| Crystal | Case | Functional | Remark | Result |
|---|---|---|---|---|
| amorphous indium-gallium oxide (2:1 In:Ga) | In atom (bonded to 5 O; 3.89 Å from the defect) at an O vacancy holding one H (charge +1; as H on metal; the missing O was bonded to 1 In and 2 Ga; nearest metals In at 1.6 Å, Ga at 1.9 Å, Ga at 3.2 Å, In at 3.2 Å and Ga at 3.3 Å) | HSE06 on r²SCAN geometries | such values missed their lab check, which had only other elements; a learned potential made the glass; includes a lasting rearrangement of the glass | quadrupole coupling C_Q of ¹¹⁵In 143 MHz |
| amorphous indium-zinc oxide (2:1 In:Zn) | In atom (bonded to 5 O; 3.86 Å from the defect) at an O vacancy (charge +2; the missing O was bonded to 4 In; nearest metals In at 2.4 Å, In at 2.5 Å, In at 2.5 Å, In at 2.7 Å and Zn at 3.5 Å) | r²SCAN | such values missed their lab check, which had only other elements; a learned potential made the glass | quadrupole coupling C_Q of ¹¹⁵In 404 MHz; field-gradient asymmetry η 0.26 |
| amorphous indium-zinc oxide (5:1 In:Zn) | In atom (bonded to 5 O; to 6 O without the defect; 2.71 Å from the defect) at an O vacancy with one H 3.7 Å away (charge -1; as H on metal; the missing O was bonded to 3 In; the metals nearest to the vacant site are In at 1.9 Å, In at 2.0 Å, In at 2.4 Å, In at 2.7 Å and Zn at 4.0 Å) | LAK on r²SCAN geometries | such values missed their lab check, which had only other elements; a learned potential made the glass; the structure isn't a minimum in HSE06; it may ionize in a larger cell; metals trap two of the electrons, and in HSE06 such forms are almost never as stable as charge +1 | quadrupole coupling C_Q of ¹¹⁵In 230 MHz |
| amorphous In-Ga-Zn oxide (In:Ga:Zn = 10:1:1) | In atom (bonded to 6 O; 2.06 Å from the defect) at an O vacancy (charge +2; the missing O was bonded to 4 In; nearest metals In at 2.1 Å, In at 2.2 Å, In at 2.5 Å, In at 2.7 Å and In at 3.0 Å) | LAK on r²SCAN geometries | such values missed their lab check, which had only other elements; a learned potential made the glass; includes a lasting rearrangement of the glass | quadrupole coupling C_Q of ¹¹⁵In 121 MHz |
| amorphous In-Ga-Zn oxide (In:Ga:Zn = 3:2:1) | In atom (bonded to 5 O; to 6 O without the defect; 2.94 Å from the defect) at interstitial H (charge -1; as H on metal; nearest metals In at 1.8 Å, Ga at 2.4 Å, Ga at 2.9 Å, In at 2.9 Å and Zn at 3.0 Å) | HSE06 on r²SCAN geometries | such values missed their lab check, which had only other elements; a learned potential made the glass; usually not the lowest form at this charge | quadrupole coupling C_Q of ¹¹⁵In 250 MHz |